DFT results

aluminium antimonide by r2SCAN -> lattice constant a 6.183 Å, density 4.179 g/cm³, mean distance to the nearest neighbour 2.677 Å, shortest distance from Sb to its first shell of neighbours 2.677 Å, longest distance from Sb to its first shell of neighbours 2.677 Å [observed: a = 6.14 Å (300 K), density 4.218 g/cm³ (sphalerite)]
O4Y2Zn in I4/mmm, No. 139, at 4 GPa by PBEsol -> lattice constant a 3.864 Å, lattice constant c 11.26 Å, density 6.068 g/cm³, mean distance to the nearest neighbour 2.104 Å, mean distance from the Zn site to its 4 nearest neighbours 1.932 Å
F4KNaNi in Fmm2, No. 42 by PBE -> lattice constant a 5.675 Å, lattice constant b 5.676 Å, lattice constant c 12.60 Å, density 3.221 g/cm³, mean distance to the nearest neighbour 2.137 Å, shortest distance from Ni to its first shell of neighbours 1.975 Å
ordered Si0.5Ge0.5O2 in P1, No. 1, at 4 GPa by r2SCAN -> lattice constant a 4.683 Å, lattice constant c 5.791 Å, density 3.271 g/cm³, mean distance to the nearest neighbour 1.645 Å, shortest distance from Si to its first shell of neighbours 1.607 Å, longest distance from Si to its first shell of neighbours 1.636 Å